Simulation summary

PBE0-D3(BJ)//ωB97X-D3(BJ) gives the gas-phase dissociative electron attachment e⁻ + Sb(SH) → Sb⁻ + SH (remark: not checked against measurements) a thermodynamic threshold energy at 0 K of 1.39 eV.